At the DFT-PBEsol level, a (112̄0)-oriented slab of LaNi₂ScSi₂ (about 8 Å thick (on the ordered crystal's own axes)) shows an average DOS within approximately ±0.2 eV of the Fermi level of 0.663 states/eV per atom.
According to hybrid DFT (HSE06), the (100) surface of D022 NbAl3 (space group I4/mmm) (7.6 Å film) has an average DOS within approximately ±0.2 eV of the Fermi level of 0.326 states/eV per atom.
At the hybrid DFT (HSE06) level, the (112̄0) surface plane of AlAsC₂Mn₄ (space group P6̄m2) (4.4 Å film) shows an average DOS within approximately ±0.2 eV of the Fermi level of 0.260 states/eV per atom, a spin polarization around the Fermi energy of -5.53 % and a largest local magnetic moment (spin contribution) of 3.183 Bohr magnetons.
According to DFT-PBEsol, Cs2IrCl4Br2 (space group I4/mmm) has an average DOS within approximately ±0.2 eV of the Fermi level of 0.809 states/eV per atom, a spin polarization around the Fermi energy of -70.19 % and a largest local magnetic moment (spin contribution) of 0.531 Bohr magnetons.
According to DFT (r2SCAN), the (110) surface plane of CrGa₂Ir (space group Fm3̄m) (10.7 Å film) has an average DOS within approximately ±0.2 eV of the Fermi level of 0.318 states/eV per atom, a spin polarization around the Fermi energy of 9.70 % and a largest local magnetic moment (spin contribution) of 3.642 Bohr magnetons.
According to DFT (LDA), a (001) film of CuSn2 (about 12 Å thick, with In for the outermost Sn) has an average DOS within approximately ±0.2 eV of the Fermi level of 0.495 states/eV per atom.
At the DFT-PBEsol level, LaNi₄Y₂Zn₂ (space group C2/m) shows an average DOS within approximately ±0.2 eV of the Fermi level of 0.708 states/eV per atom, a Hill shear modulus of 33.92 GPa, an E_Hill of 91.24 GPa, a ν (Hill average) of 0.345, a longitudinal wave speed c_L in a polycrystal of 4.475 km/s and a transverse elastic wave velocity in the polycrystal of 2.178 km/s.
According to r2SCAN+rVV10, the (001) surface plane of PdRu₅Zr₆ (space group Immm) (6.9 Å film) has an average DOS within approximately ±0.2 eV of the Fermi level of 0.709 states/eV per atom.
According to r2SCAN+rVV10, NiRh₄Zn (space group C2/m) has an average DOS within approximately ±0.2 eV of the Fermi level of 1.358 states/eV per atom.
According to DFT (LDA), Pt2PdSe6 (space group P-31m) has an average DOS within approximately ±0.2 eV of the Fermi level of 0.289 states/eV per atom.
At the DFT (LDA) level, a (001)-oriented slab of Pd₄W (about 8 Å thick, with Ni for the outermost Pd) shows an average DOS within approximately ±0.2 eV of the Fermi level of 1.039 states/eV per atom.
According to SG4, As₃In₅NSb (space group R3m) has an average DOS within approximately ±0.2 eV of the Fermi level of 0.098 states/eV per atom.
According to HISS, the (101̄0) surface plane of CoFeSi (space group P6̄2m) (5.1 Å film) has an average DOS within approximately ±0.2 eV of the Fermi level of 0.194 states/eV per atom, a spin polarization around the Fermi energy of 61.81 % and a largest local magnetic moment (spin contribution) of 3.048 Bohr magnetons.
According to hybrid DFT (HSE06), the (001) surface plane of AlCo₂Cu₂ (space group I4/mmm) (21.3 Å film) has an average DOS within approximately ±0.2 eV of the Fermi level of 0.248 states/eV per atom, a spin polarization around the Fermi energy of 1.83 % and a largest local magnetic moment (spin contribution) of 1.689 Bohr magnetons.
According to DFT-PBEsol, the (100) surface of TaNb5W2 (space group I4/mmm) (6.9 Å film) has an average DOS within approximately ±0.2 eV of the Fermi level of 1.119 states/eV per atom.
According to HSE12s, the (110) surface of YHfCu4 (space group P4/mmm) (9.4 Å film) has an average DOS within approximately ±0.2 eV of the Fermi level of 0.542 states/eV per atom.
According to DFT-PBEsol, the (10-11) surface of Pd3Te4 (space group R-3m) (3.5 Å film) has an average DOS within approximately ±0.2 eV of the Fermi level of 0.333 states/eV per atom.
According to DFT (LDA), the (101̄1) surface plane of beta-Po (13.1 Å film) (remark: doubtful) has an average DOS within approximately ±0.2 eV of the Fermi level of 0.557 states/eV per atom.
At the hybrid DFT (HSE06) level, the (101̄1) surface plane of Al₂LaY₄ (space group R3̄m) (4.5 Å film) shows an average DOS within approximately ±0.2 eV of the Fermi level of 1.027 states/eV per atom.
At the hybrid DFT (HSE06) level, a (110)-oriented slab of MoTa₄W (about 9 Å thick, with Ti for the outermost W) shows an average DOS within approximately ±0.2 eV of the Fermi level of 0.774 states/eV per atom.
At the r2SCAN+SOC level, the (001) surface plane of Ru₄Sn₆Y (space group I4̄2m) (9.8 Å film) shows an average DOS within approximately ±0.2 eV of the Fermi level of 0.596 states/eV per atom.
According to DFT-PBEsol, the (101̄0) surface plane of AuCuO₂ (space group P6₃/mmc) (7.7 Å film) has an average DOS within approximately ±0.2 eV of the Fermi level of 0.597 states/eV per atom and a largest local magnetic moment (spin contribution) of 0.000 Bohr magnetons.
At the DFT-PBEsol level, the (100) surface plane of Cr₄Mo (space group I4/m) (12.9 Å film) shows an average DOS within approximately ±0.2 eV of the Fermi level of 0.895 states/eV per atom.
At the vdW-DF-cx level, the (101) surface plane of Pd₂RhV₂ (space group I4/mmm) (8.0 Å film) shows an average DOS within approximately ±0.2 eV of the Fermi level of 0.945 states/eV per atom, a spin polarization around the Fermi energy of -0.11 % and a largest local magnetic moment (spin contribution) of 1.525 Bohr magnetons.
According to DFT-PBEsol, the (010) surface of Hf6CoPd2 (space group Amm2) (20.6 Å film) has an average DOS within approximately ±0.2 eV of the Fermi level of 0.955 states/eV per atom.
According to hybrid DFT (HSE06), the (010) surface plane of Ag₅BiPd₆ (space group Cmmm) (12.5 Å film) has an average DOS within approximately ±0.2 eV of the Fermi level of 0.204 states/eV per atom.
At the DFT-PBEsol level, the (100) surface of Co3Pt (space group I4/mmm) (9.0 Å film) shows an average DOS within approximately ±0.2 eV of the Fermi level of 1.288 states/eV per atom, a spin polarization around the Fermi energy of -78.13 % and a largest local magnetic moment (spin contribution) of 1.959 Bohr magnetons.
According to r2SCAN+SOC, CuGePSe (space group R3m) has an average DOS within approximately ±0.2 eV of the Fermi level of 0.130 states/eV per atom.
At the hybrid DFT (HSE06) level, the (010) surface plane of Hf₂N₆NbSc₃ (space group C2/m) (14.1 Å film) shows an average DOS within approximately ±0.2 eV of the Fermi level of 0.354 states/eV per atom.
According to hybrid DFT (HSE06), the (110) surface plane of CHf₂N₃Nb₂ (space group P2/m) (5.3 Å film) has an average DOS within approximately ±0.2 eV of the Fermi level of 0.189 states/eV per atom.
At the hybrid DFT (HSE06) level, a (10-10) film of CoNiGe (about 11 Å thick (on the ordered crystal's own axes)) shows an average DOS within approximately ±0.2 eV of the Fermi level of 0.223 states/eV per atom, a spin polarization around the Fermi energy of -7.53 % and a largest local magnetic moment (spin contribution) of 1.817 Bohr magnetons.
At the BLYP level, a (110)-oriented slab of Al₂NbRh (about 8 Å thick (on the ordered crystal's own axes), with Co for the outermost Al) shows an average DOS within approximately ±0.2 eV of the Fermi level of 1.101 states/eV per atom, a spin polarization around the Fermi energy of -4.97 % and a largest local magnetic moment (spin contribution) of 0.315 Bohr magnetons.